We ran r²SCAN on Ba on Ga's site in luzonite Ga3AlAs4 (P-43m) (an ordered alloy) and found that its Bader charge of the Ba atom (defect charge +1) is 1.28 e, its Bader charge of the Ba atom (defect charge 0) is 1.30 e and its Bader charge of the Ba atom (defect charge -1) is 1.30 e.
When the N_O-Li_Zn associate in IGZO (P2/m, no. 10) (ordered cation arrangement, at the O site with 2 Ga and 2 Zn nearest neighbours, mean distance 2.03 Å, net magnetization 2 μB in charge state +2 and 1 μB in charge state +1, metastable structure in charge state +1) is calculated with r²SCAN (remark: one charge is never the lowest (negative U); this method missed its lab check), the transition level above valence band (+2/+1) is 0.22 eV and the transition level below conduction band (+2/+1) is 1.57 eV.
When CH3 adsorbed on Al-terminated γ-TiAl(110) precovered with 8.8 Cl per nm² (1.37 nm² surface supercell) is calculated with rev-vdW-DF2 (remark: this method missed its lab check on clean surfaces; the surface itself rearranges; the layer has a lower arrangement that the search missed; the search may have missed a lower arrangement of the layer; may include a further rebuilding of the surface; the layer is metastable), the adsorption energy (negative if bound) is -2.45 eV.
We ran PW6B95-D3(BJ)//ωB97X-D3(BJ) on the gas-phase ligand exchange via proton transfer IrCl3 + (CH3)2NNH2 → Ir(CH3N(CH3)NH)Cl2 + HCl (remark: the same calculation in ωB97M-V missed its lab check on activation energies; strong spin-orbit coupling is left out) and found that its activation enthalpy at 298 K (from separated reactants, triplet path) is -63.1 kJ/mol.
We ran r2SCAN+rVV10//rev-vdW-DF2 on the reaction AlH2(iPr-amd)* → AlH2* + iPr-amd* on Al-terminated NiAl(100) (iPr-amd: N,N'-diisopropylacetamidinate) (remark: the same calculation in rev-vdW-DF2 missed its lab check; the barrier may be far too high, as the path may not begin at the reactant's lowest pose) and found that its activation barrier from the adsorbed reactant is 0.70 eV and its energy of the transition state relative to the gas-phase reactant is -2.67 eV.
We ran LAK on r2SCAN geometries on S-doped AlAs (F-43m, 6.25% of As sites substituted, 1.4×10²¹ cm⁻³) (neutral dopants arranged periodically, fixed undoped r2SCAN cell, without spin-orbit interaction) (remark: the same calculation in HSE06 missed its lab check) and found that its theoretical change in the band gap (undoped host with as many electrons in jellium) is -0.010 eV, its optical effective mass (undoped host with as many electrons in jellium) is 0.461 m_e and its unscreened plasma energy (undoped host with as many electrons in jellium) is 2.02 eV.
When the etch step (*Ge)2(*GeH)Ge• + CH3F(g) → (*Ge)2(*GeH)GeF + CH3(g) (the dangling bond taking F from CH3F) on Ge(100)(2×1) with two H atoms per dimer (one on each Ge) (1.28 nm² supercell) is calculated with rev-vdW-DF2//r2SCAN+rVV10 (remark: r2SCAN+rVV10 missed its lab check on barriers; semilocal DFT tends to lower or remove radicals' barriers), the activation barrier (from the adsorbed state) is 0.91 eV, the transition-state energy (relative to the separated reactants) is 0.71 eV, the reverse barrier (from the adsorbed products) is 0.67 eV and the overall barrier (largest rise from any state to a later one, desorption included) is 0.91 eV.
When ZrN (Fm-3m) (in compression along [110], other stresses relaxed) is calculated with RPBE, the true compressive stress (at 0.8% compressive strain) is 2.63 GPa, the true compressive stress (at 2% compressive strain) is 6.69 GPa, the true compressive stress (at 4% compressive strain) is 14.1 GPa, the true compressive stress (at 6% compressive strain) is 23.0 GPa, the true compressive stress (at 8% compressive strain) is 32.7 GPa and the true compressive stress (at 10% compressive strain) is 42.8 GPa.